Calculated properties

According to ωB97M-V//ωB97X-D3(BJ), the gas-phase abstraction reaction of BCl3 with CH3 to give BCl2 and CH3Cl has an enthalpy of reaction at 298 K of 150.0 kJ/mol, a reaction Gibbs energy Δ_rG at 100 °C and 1 bar of 142.9 kJ/mol, a reaction Gibbs energy Δ_rG at 200 °C and 1 bar of 141.5 kJ/mol, a reaction Gibbs energy Δ_rG at 300 °C and 1 bar of 140.3 kJ/mol and a reaction Gibbs energy Δ_rG at 400 °C and 1 bar of 139.3 kJ/mol. At the ωB97M-V//PBE0-D3(BJ) level, the gas-phase reaction BiCl3 + H2O → BiCl2(OH) + HCl (remark: not checked against measurements) shows a reaction enthalpy at 298 K of 55.0 kJ/mol, a Gibbs free energy of reaction at 298 K and 1 bar of 53 kJ/mol, a Gibbs free energy of reaction at 500 K and 1 bar of 51 kJ/mol and a Gibbs free energy of reaction at 700 K and 1 bar of 48 kJ/mol. According to PW6B95-D3(BJ)//ωB97X-D3(BJ), the gas-phase protolysis MoH2Cp2 + N2H4 → MoH(NH2NH)Cp2 + H2 (remark: the same calculation in ωB97M-V missed its lab check on transition metals' reaction enthalpies) has an enthalpy of reaction at 298 K of 45.0 kJ/mol. At the r2SCAN-D4//PBE0-D3(BJ) level, the gas-phase reaction TeMe2 + H2O → TeMe(OH) + CH4 (remark: not checked against measurements) shows a reaction enthalpy at 298 K of 8.3 kJ/mol. At the ωB97M-V//ωB97X-D3(BJ) level, the gas-phase conversion of Ru(dmbd)(CO)2 into RuH(dmbd)(CH3)(CO)2 through oxidative addition of CH4 (dmbd: 2,3-dimethylbutadiene) (remark: this method missed its lab check on transition metals' reaction enthalpies; a species has a lower, rearranged form; the path may end in a higher isomer of the product) shows an enthalpy of reaction at 298 K of 27.4 kJ/mol, a reaction Gibbs energy Δ_rG at 100 °C and 1 bar of 84.8 kJ/mol, a reaction Gibbs energy Δ_rG at 200 °C and 1 bar of 100.1 kJ/mol, a reaction Gibbs energy Δ_rG at 300 °C and 1 bar of 115.1 kJ/mol and a reaction Gibbs energy Δ_rG at 400 °C and 1 bar of 129.7 kJ/mol. According to r2SCAN-D4//ωB97X-D3(BJ), the gas-phase protolysis WH2Cp2 + HCOOH → WH2(HCOO)Cp + CpH (remark: the same calculation in ωB97M-V missed its lab check on transition metals' reaction enthalpies) has an enthalpy of reaction at 298 K of 131.6 kJ/mol. According to r2SCAN-D4//ωB97X-D3(BJ), the gas-phase reaction Ru(C2H5)Cp(CO)2 + cyclo[OSiH2OSiH2] → Ru(OSiH2OSiH2CH2CH3)Cp(CO)2 (second reactant: a molecular model of a siloxane ring of two Si; surface modeled: silica) (remark: not checked against measurements) has an enthalpy of reaction at 298 K of -28.2 kJ/mol. According to r2SCAN-D4//PBE0-D3(BJ), the gas-phase reaction AlH2(OtBu) → AlH2(OH) + Me2C=CH2 (remark: not checked against measurements) has a reaction enthalpy at 298 K of 59.4 kJ/mol. At the PBE0-D3(BJ) level, the gas-phase reaction PtI2 → PtI + I (remark: not checked against measurements; spin-orbit coupling is treated only roughly) shows a reaction enthalpy at 298 K of 245.4 kJ/mol and a reaction entropy ΔS at T = 298 K and p = 1 bar of 137 J/(mol K). At the ωB97M-V//ωB97X-D3(BJ) level, the gas-phase addition MoO2Br2 + CH4 → Mo(CH3O)(OH)Br2 (remark: not checked against measurements) shows an enthalpy of reaction at 298 K of 81.8 kJ/mol, a reaction Gibbs energy Δ_rG at 100 °C and 1 bar of 121.0 kJ/mol, a reaction Gibbs energy Δ_rG at 200 °C and 1 bar of 132.4 kJ/mol, a reaction Gibbs energy Δ_rG at 300 °C and 1 bar of 143.7 kJ/mol and a reaction Gibbs energy Δ_rG at 400 °C and 1 bar of 155.0 kJ/mol. At the r2SCAN-D4//PBE0-D3(BJ) level, the gas-phase reaction Zr(OMe)3(OiPr) → Zr(OH)(OMe)3 + propene (remark: not checked against measurements) shows a reaction enthalpy at 298 K of 73.2 kJ/mol. According to ωB97M-V//ωB97X-D3(BJ), the gas-phase ligand exchange Pt(CH3)2(cod) + BH3 → PtH(CH3)(cod) + BH2CH3 (cod: 1,5-cyclooctadiene) (remark: not checked against measurements) has an enthalpy of reaction at 298 K of -52.6 kJ/mol, a reaction Gibbs energy Δ_rG at 100 °C and 1 bar of -65.3 kJ/mol, a reaction Gibbs energy Δ_rG at 200 °C and 1 bar of -68.7 kJ/mol, a reaction Gibbs energy Δ_rG at 300 °C and 1 bar of -72.0 kJ/mol and a reaction Gibbs energy Δ_rG at 400 °C and 1 bar of -75.3 kJ/mol. At the ωB97M(2)//PBE0-D3(BJ) level, the gas-phase reaction Zr(OiPr)4 → ZrH(OiPr)3 + Me2CO (remark: not checked against measurements) shows a reaction enthalpy at 298 K of 216.6 kJ/mol. According to CCSD(T)//ωB97X-D3(BJ), the gas-phase abstraction WCl6 + SiCl3 → WCl5 + SiCl4 (remark: the same calculation in ωB97M-V missed its lab check on transition metals' reaction enthalpies; strong spin-orbit coupling is left out) has an enthalpy of reaction at 298 K of -247.2 kJ/mol. According to r2SCAN-D4//ωB97X-D3(BJ), the gas-phase protolysis WH2Cp2 + N2H4 → WH(NH2NH)Cp2 + H2 (remark: the same calculation in ωB97M-V missed its lab check on transition metals' reaction enthalpies) has an enthalpy of reaction at 298 K of 30.3 kJ/mol. According to PW6B95-D3(BJ)//ωB97X-D3(BJ), the gas-phase ligand exchange NbF5 + Zn(C2H5)2 → Nb(C2H5)F4 + Zn(C2H5)F (remark: not checked against measurements) has an enthalpy of reaction at 298 K of 28.5 kJ/mol. At the PBE0-D3(BJ) level, the gas-phase reaction Rh(C2H4)2(acac) → Rh(C2H4)2 + acac (acac: acetylacetonate) (remark: not checked against measurements) shows a reaction enthalpy at 298 K of 351.1 kJ/mol and a reaction entropy ΔS at T = 298 K and p = 1 bar of 225 J/(mol K). At the PW6B95-D3(BJ)//ωB97X-D3(BJ) level, the gas-phase abstraction reaction of MoO2F2 with SiH3 to give MoO2F and SiH3F (remark: the same calculation in ωB97M-V missed its lab check on transition metals' reaction enthalpies) shows an enthalpy of reaction at 298 K of -79.9 kJ/mol. According to PW6B95-D3(BJ)//ωB97X-D3(BJ), gas-phase silyl group transfer between BCl3 and SiH2Cl2 producing BCl2SiHCl2 and HCl (remark: not checked against measurements) has an enthalpy of reaction at 298 K of 90.5 kJ/mol. According to PW6B95-D3(BJ)//ωB97X-D3(BJ), the homogeneous gas-phase conversion of MoF6 to Mo(N(CH3)2)F5 by ligand exchange with Al(N(CH3)2)3 releasing Al(N(CH3)2)2F (remark: not checked against measurements) has an enthalpy of reaction at 298 K of -125.4 kJ/mol. At the optB88-vdW//PBE0-D3(BJ) level, the gas-phase reaction Mo(CO)6 → Mo(CO)5 + CO (remark: the same calculation in ωB97M-V missed its lab check) shows a reaction enthalpy at 298 K of 166.0 kJ/mol. According to r2SCAN-D4//ωB97X-D3(BJ), the protonolysis reaction SiH(CH3)3(g) + CH3OH(g) → Si(CH3)3(OCH3)(g) + H2(g) has an enthalpy of reaction at 298 K of -102.0 kJ/mol. At the PBE0-D3(BJ)//ωB97X-D3(BJ) level, gas-phase silyl group transfer between SiH2Cl2 and SiHCl3 producing SiHCl2SiCl3 and H2 (remark: not checked against measurements) shows an enthalpy of reaction at 298 K of 6.4 kJ/mol. At the r2SCAN-D4//PBE0-D3(BJ) level, the gas-phase reaction TeH(nPr) → TeH2 + propene (remark: not checked against measurements) shows a reaction enthalpy at 298 K of 84.8 kJ/mol. At the r2SCAN+rVV10//PBE0-D3(BJ) level, the gas-phase reaction HCOOH → CO2 + H2 (remark: not checked against measurements) shows a reaction enthalpy at 298 K of -17.9 kJ/mol. At the r2SCAN-D4//ωB97X-D3(BJ) level, the gas-phase silylation Al(CH3)3 + Si2H6 → Al(SiH3)(CH3)2 + SiH3CH3 (remark: not checked against measurements) shows an enthalpy of reaction at 298 K of 1.8 kJ/mol. At the PW6B95-D3(BJ)//ωB97X-D3(BJ) level, the gas-phase ligand exchange Ru(CH3)Cp(CO)2 + Si2H6 → RuHCp(CO)2 + CH3SiH2SiH3 (remark: not checked against measurements) shows an enthalpy of reaction at 298 K of -65.7 kJ/mol. According to CCSD(T)//ωB97X-D3(BJ), the gas-phase protolysis MoF5 + HCl → MoClF4 + HF (remark: the same calculation in ωB97M-V missed its lab check on transition metals' reaction enthalpies) has an enthalpy of reaction at 298 K of -7.8 kJ/mol. At the ωB97M-V//ωB97X-D3(BJ) level, the O-atom transfer Pt(CH3)2(g) + N2O(g) → PtO(CH3)2(g) + N2(g) (remark: this method missed its lab check on transition metals' reaction enthalpies) shows an enthalpy of reaction at 298 K of -87.5 kJ/mol, a reaction Gibbs energy Δ_rG at 100 °C and 1 bar of -86.5 kJ/mol, a reaction Gibbs energy Δ_rG at 200 °C and 1 bar of -86.6 kJ/mol, a reaction Gibbs energy Δ_rG at 300 °C and 1 bar of -87.0 kJ/mol and a reaction Gibbs energy Δ_rG at 400 °C and 1 bar of -87.5 kJ/mol. According to PBE0-D3(BJ)//ωB97X-D3(BJ), the gas-phase reaction HfCpCl3 + SiH3NHSiH3 → Hf(N(SiH3)2)CpCl2 + HCl (second reactant: a molecular model of an imide bridge; surface modeled: silicon nitride) (remark: not checked against measurements) has an enthalpy of reaction at 298 K of 66.2 kJ/mol. According to CCSD(T)//ωB97X-D3(BJ), the gas-phase addition of HCl to WOF4 to form W(OH)ClF4 (remark: not checked against measurements) has an enthalpy of reaction at 298 K of 21.0 kJ/mol. According to CCSD(T)//PBE0-D3(BJ), the gas-phase reaction Rh(allyl)(cod) + H2 → RhH(cod) + propene (cod: 1,5-cyclooctadiene) (remark: not checked against measurements) has a reaction enthalpy at 298 K of 115.1 kJ/mol.